DFT results

With r2SCAN+rVV10, we obtain for the (100) surface of NbNi2Al5 [I4/mmm] (3.9 Å film) (remark: doubtful: it includes the strain energy of another functional's geometry) a surface energy of 2.12 J/m2. With r2SCAN+D3(BJ), we obtain for Cu<sub>8</sub>In(100) surface [I4/mmm] (3.9-Å-thick slab) a surface energy of 2.12 J/m2.